{"compound": "reaction Ru(C2H5)Cp(CO)2* → Ru(C2H5)Cp(CO)* + CO* on Ru(0001) precovered with 1.3 (Cp) per nm²", "system": "1.59 nm² cell", "method": "RPBE//rev-vdW-DF2", "reaction barrier measured from the adsorbed reactant [eV]": 0.12, "saddle-point energy with respect to the gaseous reactant [eV]": -0.08, "ΔE_TS relative to the clean surface (gas-phase reference for both) [eV]": 0.21}